First-principles data

formula  space group  method  volume [Å3/atom]
La4 Sb2 Zn1  I4̄2d, tetragonal  r2SCAN+rVV10  31